DFT results

Q: What does DFT (PBEsol) give for Bi4SeTe5 (space group Imm2)?
A: The density of electronic states g(E) within roughly 0.4 eV on either side of the Fermi level is 0.612 states/eV per atom.

Q: What does rVV10 give for a neutral Se-site vacancy (site 3 of 4) in Hf2TaSe4Te2 (space group #156) (36-atom cell)?
A: The density of electronic states g(E) within roughly 0.4 eV on either side of the Fermi level is 0.444 states/eV per atom.

Task: estimate the r2SCAN+SOC result for a neutral N-site vacancy (site 1 of 4) in NbW2AlN4 (space group #6) (32-atom cell) (remark: doubtful: the average over energy may be far from the value at the Fermi level itself, and can even change the other way).
Answer: density of electronic states g(E) within roughly 0.4 eV on either side of the Fermi level 0.363 states/eV per atom

Q: What does vdW-DF2 give for Ag2Sn (space group #189)?
A: The density of electronic states g(E) within roughly 0.4 eV on either side of the Fermi level is 0.314 states/eV per atom.

Q: What does DFT (r2SCAN) give for Sr3Ta2O7 (space group I4/mmm)?
A: The density of electronic states g(E) within roughly 0.4 eV on either side of the Fermi level is 0.219 states/eV per atom.

Q: What does hybrid DFT (HSE06) give for the neutral N interstitial in Ti2NbAl9 (space group #71) (36-atom cell)?
A: The density of electronic states g(E) within roughly 0.4 eV on either side of the Fermi level is 0.240 states/eV per atom.

Task: estimate the AM05 result for a Mg substitutional on Bi in PtAgBi2 (space group #164) (1 in 18).
Answer: density of electronic states g(E) within roughly 0.4 eV on either side of the Fermi level 0.369 states/eV per atom

Q: What does DFT (r2SCAN) give for Ca4Ag3PdZn2 (space group #5)?
A: The density of electronic states g(E) within roughly 0.4 eV on either side of the Fermi level is 0.506 states/eV per atom and the formation energy referenced to the Immm phases of Ca2Pd2Zn and Ca2Ag2Zn is 7.005 meV atom⁻¹.

Q: What does hybrid DFT (HSE06) give for CaTaPd6 (space group #123) (remark: doubtful)?
A: The density of electronic states g(E) within roughly 0.4 eV on either side of the Fermi level is 0.162 states/eV per atom.

Q: What does hybrid DFT (HSE06) give for Mg3Sc5MnSi6 (space group #38) (close pair)?
A: The density of electronic states g(E) within roughly 0.4 eV on either side of the Fermi level is 0.294 states/eV per atom, the spin polarization near the Fermi level is 10.22 %, the net magnetic moment of the simulation cell (spin only) is 7.669 μB and the largest on-site spin moment is 4.279 μB.

Task: estimate the BEEF-vdW result for Hf3Ir2CuAl3 (space group P31m).
Answer: density of electronic states g(E) within roughly 0.4 eV on either side of the Fermi level 0.368 states/eV per atom

Q: What does r2SCAN+rVV10 give for HfFe4Ge2 (space group #136)?
A: The density of electronic states g(E) within roughly 0.4 eV on either side of the Fermi level is 0.661 states/eV per atom, the spin polarization near the Fermi level is -35.33 % and the largest on-site spin moment is 2.617 μB.

Task: estimate the hybrid DFT (HSE06) result for Ca2PtPd (space group #225).
Answer: density of electronic states g(E) within roughly 0.4 eV on either side of the Fermi level 0.217 states/eV per atom

Task: estimate the DFT (PBEsol) result for a vanadium substitutional on Ta in TaO2 (space group #88) (1 in 8) (remark: doubtful: the moment doesn't fit the electron count, so bands are partly filled on this k-mesh).
Answer: density of electronic states g(E) within roughly 0.4 eV on either side of the Fermi level 0.342 states/eV per atom, spin polarization near the Fermi level 20.30 %, net magnetic moment of the simulation cell (spin only) 2.872 μB and largest on-site spin moment 1.869 μB

Task: estimate the hybrid DFT (HSE06) result for SrCu2Al3 (space group #63).
Answer: density of electronic states g(E) within roughly 0.4 eV on either side of the Fermi level 0.180 states/eV per atom

Task: estimate the HSE06+D3(BJ) result for the neutral Zr self-interstitial in HfZr2TaSe8 (space group #12) (24-atom cell).
Answer: density of electronic states g(E) within roughly 0.4 eV on either side of the Fermi level 0.249 states/eV per atom

Q: What does r2SCAN-L give for Rb2NbF6 (space group P-3m1)?
A: The density of electronic states g(E) within roughly 0.4 eV on either side of the Fermi level is 0.855 states/eV per atom.

Task: estimate the DFT (PBEsol) result for CsCl-type PdCu (remark: doubtful: the average over energy may be far from the value at the Fermi level itself, and can even change the other way).
Answer: density of electronic states g(E) within roughly 0.4 eV on either side of the Fermi level 1.144 states/eV per atom

Q: What does DFT (r2SCAN) give for TiFe7 (space group #229) (remark: doubtful)?
A: The density of electronic states g(E) within roughly 0.4 eV on either side of the Fermi level is 0.727 states/eV per atom, the spin polarization near the Fermi level is -52.40 % and the largest on-site spin moment is 2.653 μB.

Q: What does DFT (r2SCAN) give for an Ir substitutional on Y in YB6 (space group #221) (1 in 4)?
A: The density of electronic states g(E) within roughly 0.4 eV on either side of the Fermi level is 0.131 states/eV per atom.

Q: What does DFT (PBEsol) give for a Sb substitutional on Si in YRh4Si2 (space group #136) (1 in 8)?
A: The density of electronic states g(E) within roughly 0.4 eV on either side of the Fermi level is 0.642 states/eV per atom.

Q: What does HSE12 give for the neutral Mg self-interstitial in Mg3Y3PdCuAl (space group #143) (27-atom cell)?
A: The density of electronic states g(E) within roughly 0.4 eV on either side of the Fermi level is 0.488 states/eV per atom.

Q: What does rMS-RPBEl give for a Nb substitutional on W in TaWGeSi3 (space group #99) (1 in 4)?
A: The density of electronic states g(E) within roughly 0.4 eV on either side of the Fermi level is 0.250 states/eV per atom.

Task: estimate the DFT (PBEsol) result for a neutral Pd vacancy in Ba3PdSn3 (space group P-1) (28-atom cell).
Answer: density of electronic states g(E) within roughly 0.4 eV on either side of the Fermi level 0.611 states/eV per atom

Q: What does r2SCAN+SOC give for TaW3Mo2 (space group #123)?
A: The density of electronic states g(E) within roughly 0.4 eV on either side of the Fermi level is 0.408 states/eV per atom.

Task: estimate the HISS result for a C substitutional on N (site 1 of 2) in Hf4SiN3 (space group #194) (1 in 18) (remark: doubtful: the k-mesh, or the interpolation on it, may be too coarse).
Answer: density of electronic states g(E) within roughly 0.4 eV on either side of the Fermi level 0.291 states/eV per atom

Task: estimate the r2SCAN+SOC result for an Au substitutional on Cu in MgLaCu2Si2 (space group #12) (1 in 8).
Answer: density of electronic states g(E) within roughly 0.4 eV on either side of the Fermi level 0.339 states/eV per atom

Q: What does r2SCAN+D3(BJ) give for a S substitutional on C in Ti3AlC (space group #166) (1 in 7)?
A: The density of electronic states g(E) within roughly 0.4 eV on either side of the Fermi level is 0.746 states/eV per atom.

Task: estimate the DFT (PBEsol) result for a Nb substitutional on Al in tau-MnAl (25% Nb).
Answer: density of electronic states g(E) within roughly 0.4 eV on either side of the Fermi level 0.802 states/eV per atom, spin polarization near the Fermi level -69.62 %, net magnetic moment of the simulation cell (spin only) 5.961 μB and largest on-site spin moment 1.607 μB

Q: What does TM give for a neutral Zn vacancy (11-fold site) in SrAu4Zn6 (space group P-6m2) (33-atom cell)?
A: The density of electronic states g(E) within roughly 0.4 eV on either side of the Fermi level is 0.356 states/eV per atom.

Q: What does DFT (PBEsol) give for Y2AuIn8 (space group #123)?
A: The density of electronic states g(E) within roughly 0.4 eV on either side of the Fermi level is 0.412 states/eV per atom.

Task: estimate the DFT (PBEsol) result for a neutral P-site vacancy in Y8GeP3S4 (space group #166) (32-atom cell) (remark: doubtful).
Answer: density of electronic states g(E) within roughly 0.4 eV on either side of the Fermi level 0.322 states/eV per atom